Ba3GaSb3 in Pnma by r2SCAN+rVV10 => bulk elastic modulus 34 GPa
rubidium copper chloride (Rb2CuCl3) in Pnma by r2SCAN+rVV10 => bulk elastic modulus 24 GPa
intermetallic Fe2Pd2Au in C2/m by DFT (r2SCAN) => bulk elastic modulus 169 GPa
Hf3Ni4Ge2Si2 in Immm by DFT (r2SCAN) => bulk elastic modulus 180 GPa
Ti(AsO4)F in C2/c by DFT (r2SCAN) => bulk elastic modulus 65 GPa
C4H12Br4Se2Te in P21/c by r2SCAN+rVV10 => bulk elastic modulus 11 GPa
magnesium silver arsenide (MgAg4As2) in R-3m by DFT (r2SCAN) => bulk elastic modulus 76 GPa
Sc3RuCu2 in P4/mmm by DFT (r2SCAN) => bulk elastic modulus 110 GPa
intermetallic CrNi9In2 in P4/mmm by DFT (r2SCAN) => bulk elastic modulus 180 GPa
lanthanum yttrium magnesium carbide (La2YMgC) in P4/mmm by DFT (r2SCAN) => bulk elastic modulus 54 GPa
intermetallic ScZrAl in I4mm by DFT (r2SCAN) => bulk elastic modulus 87 GPa
PaNBr in R-3m by r2SCAN+rVV10 => bulk elastic modulus 50 GPa